## an O vacancy in amorphous In-Ga-Zn oxide (In:Ga:Zn = 3:1:1), 168-atom sample no. 7
DFT (r2SCAN) results
remark: a learned potential made the glass; not checked against measurements; the RPA puts such levels lower in energy
(+2/0) charge transition level below the conduction band minimum, between the most stable site of each charge state: -0.68 eV

## Co(CH$_2$CHCH$_2$)(CO)$_3$* → Co(CO)$_3$* + CH$_2$CHCH$_2$* on Co/Si-terminated CoSi(100) with 14.1 Si/nm² preadsorbed, 1.56 nm² cell
harmonic transition-state theory on r2SCAN+rVV10//rev-vdW-DF2 results
remark: the same calculation in rev-vdW-DF2 missed its lab check on clean surfaces' barriers; the barrier may be far too high, as the path may not begin at the reactant's lowest pose; the surface itself rearranges; the energy of spin polarization is rev-vdW-DF2's; DFT didn't follow the whole path; the slab's lower magnetic state isn't used; may be too fast, as any rise to the separated fragments isn't counted
log10 of the fraction of gas-phase collisions with the surface that lead to reaction at 300 °C: -7.1

## adsorbed MoO$_2$Cl$_2$ on tetragonal MoSi$_2$(112) (Si termination, 5.6 I/nm² preadsorbed), 1.24 nm² cell
rev-vdW-DF2 results
remark: the surface itself rearranges; the layer rearranges into a higher form than its reference, and a lower one may exist; the search may have missed a lower arrangement of the layer
smallest bond length between Mo of the adsorbate and Si of the surface: 2.54 Å
d$_{min}$(Mo_ads-Mo_surf): 3.17 Å
smallest bond length between Cl of the adsorbate and Si of the surface: 2.18 Å
smallest bond length between O of the adsorbate and Si of the surface: 1.72 Å
smallest bond length between O of the adsorbate and Mo of the surface: 2.09 Å
longest intra-adsorbate Mo-Cl bond length: 2.61 Å

## α-cristobalite SiO2(101) with 4.9 single silanols per nm², band of the O-H stretch of hydrogen-bonded OH bonded to Si (the highest in wavenumber of 4 such; one mode per cell) at the reacting site before the step Si-O-H* + HfCl4 → Si-O-HfCl3* + HCl (earlier: SiCl4 binds at O-H and loses Cl as HCl, then H2O replaces the grafted group's Cl with OH, releasing HCl (three times)), 1.6 nm² cell
r2SCAN+rVV10 results
remark: such values missed their lab check in r2SCAN+rVV10
wave number (harmonic): 3657 cm-1
harmonic wavenumber after deuteration (H → D): 2663 cm-1

## 3C-SiC (F-43m) containing 1.5×10²¹ cm⁻³ of substitutional O_C (3.12% of the C sublattice), periodic array of neutral dopants, at the undoped r2SCAN lattice, site symmetry 3m, no spin-orbit coupling
DFT (r2SCAN) results
remark: the same calculation in HSE06 missed its lab check; another form is close in energy, and other methods may prefer it
calculated bandgap shift of the undoped host with the same number of added electrons and a uniform compensating background: -0.027 eV
electron optical effective mass (undoped host, same electron concentration, jellium background): 0.411 m_e
unscreened ω$_p$ of the jellium-compensated pristine host at equal electron concentration: 3.18 eV

## InAl$_3$P$_4$ (P$\bar{4}$3m), point defect Mo$_{Al}$, an ordered alloy, in the growth that favours it most, with chemical potentials relative to the elements of -0.66 eV for Mo and -0.74 eV for Al
r2SCAN with HSE06 band edges results
remark: the defect may not keep this charge in a larger cell; an unsure finite-size correction; not checked against measurements
defect formation energy at the valence band maximum (q = +3): 1.91 eV

## monoclinic hafnium dioxide, (Ba$_{Hf}$ + Nb$_{Hf}$) complex, charge 0, spin 1/2, about C1 symmetry, nucleus: Ba with 8 O at 2.41 to 3.27 Å, part of the defect, 4.42 Å from the atom with the most spin
DD-PBE0 on HSE06 geometries results
remark: this charge is never the stable one; the isotropic part lacks core polarization
isotropic ¹³⁷Ba hyperfine coupling a: 84.3 MHz
anisotropic ¹³⁷Ba hyperfine parameter b (A∥ = a + 2b): 27.7 MHz

## As-site vacancy near the interface of Al$_2$O$_3$ atop As-terminated GaAs(001), 9.4 Å into the GaAs from interface 1, the upper As-terminated (001) face of GaAs against Al2O3, at a site bonded to 4 Ga
hybrid DFT (HSE06) results
remark: one site in one model
total spin moment in charge state +3: 0.00 Bohr magnetons
d$_{min}$(Ga–Ga) across the vacancy, q = +3: 4.83 Å

## NH$_2$-, OH- and NH-terminated amorphous Si$_2$N$_2$O (1.7, 3.4 and 3.4 per nm², respectively), surface N atom (bonded to 2 H, and to O of the adsorbate; donating an H bond to O; 0.7 Å above the adsorbate-free surface's top heavy atom) beside reacted O3 (split into O2 (on Si) and H2NO (with NH2 from the slab, with no bond to the surface)), coverage 0.85 per nm²
r2SCAN on r2SCAN+rVV10 geometries results
remark: one small patch, and a learned potential made the glass; the surface is metastable, as it has a lower form; other products may be lower; less sure, as electrons probably drifted into a level that the hole pulls down
atoms-in-molecules (AIM) charge on N with the core vacancy present and its charge counted: -0.68 e

## In-Ga-Zn oxide (amorphous, 1:3:2 metal atomic ratio), In atom (neighbours O at 2.06, 2.11, 2.12, 2.15 and 2.29 Å; nearest metal Ga at 3.03 Å), defect-free, quenched sample 6
r2SCAN ΔSCF results
remark: not checked against measurements; a learned potential made the glass
In 3d core-level shift (CLS) from the mean In binding energy in the pristine film: 0.51 eV

## monoclinic zirconium oxide (P2$_1$/c), (Si$_{Zr}$ + Si$_{Zr}$) complex, in its lowest form at each charge
DD-r2SCAN results
remark: not checked against measurements
ΔV$_{rel}$ (q = +1, E$_F$ = E$_V$): -7.8 Å³
relaxation volume (charge state +1, electron reservoir at the CBM): -7.5 Å³

## Al$_2$O$_3$(1$\bar{1}$02) (α phase, clean surface), ordered monolayer of the thiol C10H5F17S (R-SH → RS* + H*, R = 1H,1H,2H,2H-perfluorodecyl, H* on a surface anion), 2.74 molecules per nm², 2 per cell
rev-vdW-DF2 results
remark: this kind of calculation missed its lab check; such changes were mostly too negative
ΔΦ (vacuum level shift, no band bending): 0.53 eV

## bare hexagonal La2O3(0001), surface O atom (bonded to 3 La, and to Si of the adsorbate; 0.5 Å above the adsorbate-free surface's top heavy atom) beside reacted SiHMe3 (split into C3H9Si (on O) and H (on La)), coverage 0.83 per nm²
r2SCAN on r2SCAN+rVV10 geometries results
remark: other products may be lower
net Bader charge of the oxygen atom in the ground state: -1.56 e

## cubic yttrium(III) oxide (Ia$\bar{3}$), (Hf$_{Y}$ + Si$_{Y}$) complex, charge -1, C1 symmetry
PBEsol at r2SCAN's lattice results
average distance between the defect Si atom and 2 neighboring O atoms: 1.733 Å

## 4H-carborundum (P6$_3$mc), (Mg$_{Si}$ + Ti$_{Si}$) complex, 4H polytype, charge -2, on the Si site with 4 C at 1.88 to 1.89 Å, atom: Ti with 4 C at 1.91 to 2.04 Å, part of the defect
r2SCAN ΔSCF results
remark: such values missed their lab check, which had only other elements
Ti 2p core-level binding energy shift relative to substitutional Ti on the Si site in charge state 0: -1.13 eV
initial-state Ti 2p binding-energy shift with respect to the Ti_Si defect with charge 0: -1.16 eV
Ti 2p XPS shift due to final-state effects (referenced to titanium substituting for silicon in the 0 charge state): 0.03 eV

## Mo(CH$_2$CHCHCH$_2$)$_3$ on O-precovered Mo(110) (11.4 O/nm²), 1.75 nm² cell
rev-vdW-DF2 results
remark: this method missed its lab check on clean surfaces; an adsorbed state may be short-lived; the layer has a lower arrangement that the search missed; it binds differently on the clean surface
adsorption energy penalty vs. the clean surface (positive = weaker binding): 4.62 eV

## In-Ga-Zn oxide (amorphous, 1:4:1 metal atomic ratio), O atom (bonded to 1 In, 1 Ga and 1 Zn; 3.28 Å from the defect) at an O vacancy (charge +2; the missing O was bonded to 1 In and 2 Ga; nearest metals Ga at 2.6 Å, In at 2.6 Å, Ga at 2.8 Å, Ga at 3.0 Å and Ga at 3.2 Å)
LAK on r2SCAN geometries results
remark: such values missed their lab check; a learned potential made the glass
oxygen-17 quadrupolar coupling C_Q: 5.38 MHz

## 1T-HfS2 (P-3m1), Pt on Hf's site
G₀W₀@r2SCAN + r2SCAN+rVV10 relaxation energies results
remark: spin-orbit coupling matters here, and is left out; less sure for a partly filled d or f shell; a charge may not be stable; not converged with the cell's size; not checked against measurements
E(0/−) - E$_{VBM}$: 2.05 eV

## amorphous In-Ga oxide (In:Ga = 1:1), Ga atom (bonded to 6 O; 3.33 Å from the defect) at interstitial H (charge +1; as a hydroxyl; nearest metals Ga at 2.4 Å, In at 2.6 Å, In at 2.6 Å, In at 2.7 Å and In at 2.9 Å)
DFT (r2SCAN) results
remark: not checked against measurements; a learned potential made the glass; without the cell's charged background, about 0.2 eV higher per unit of positive charge; with the core hole its sign may differ
Ga 1s binding energy shift in the initial-state approximation, relative to the Ga mean in the pristine film: -0.30 eV
initial-state Ga 1s core-level binding energy shift relative to the same atom in the defect-free structure: 0.16 eV

## regular Si-Si bond with added H and Cl near the interface of SiO2 on Si0.75Ge0.25(001) strained to Si, 1.6 Å into the Si0.75Ge0.25 from interface 1
DFT (r2SCAN) results
remark: one site in one model; shallow levels aren't counted
thermodynamically stable charge state for all Fermi levels in the Si$_{0.75}$Ge$_{0.25}$ gap: 0.00 e

## a single P adatom on Cu(110)
transition-state theory on RPBE with r2SCAN+rVV10's prefactor results
remark: the same calculation in r2SCAN+rVV10 missed its lab check on barriers
rate constant k$_{hop}$(25 °C) per path, second easiest direction: 3.4e-12 s⁻¹
rate constant k$_{hop}$(100 °C) per path, second easiest direction: 2.3e-07 s⁻¹
rate constant k$_{hop}$(250 °C) per path, second easiest direction: 0.076 s⁻¹
rate constant k$_{hop}$(400 °C) per path, second easiest direction: 86 s⁻¹

## Ta→Al substitution (Ta in place of Al) at the Σ3 (112)[1$\bar{1}$0] symmetric tilt GB in CsCl-structure RhAl, one solute atom per 0.87 nm²
DFT (r2SCAN) results
remark: not checked against measurements
effect of solute on work of separation, per solute atom, Rice-Wang (positive = cohesion-enhancing, negative = embrittling), ground-state solute site on either fracture surface: -0.31 eV
ΔW$_{sep}$ (solute at its lowest-energy fracture-surface site): -0.06 J m-2
E$_{seg}$^FS (substitutional in bulk RhAl → lowest-energy site on either fracture surface, negative = bound): -1.00 eV

## AlN(0001), with OH on three in four of the top Al atoms and H2O on the rest, band of the Al-O stretch of OH bonded to Al (mixed with the bend of OH bonded to Al; motion of the slab's own bonds; the higher in wavenumber of 2 such; 2 modes per cell), 1.0 nm² cell
DFT (PBEsol) results
remark: not checked against measurements; the slab has an unscreened polarization field
IR intensity per cell with the field normal to the surface: 180 km/mol

## Al on Si's site with added H near the interface of nitrided SiO2 on the polar faces of 4H-SiC, 0.5 Å into the 4H-SiC from interface 1, the Si face, (0001), of 4H-SiC against nitrided SiO2
hybrid DFT (HSE06) results
remark: one site in one model; its depth differs with its charge
total spin moment in charge state 0: 0.00 Bohr magnetons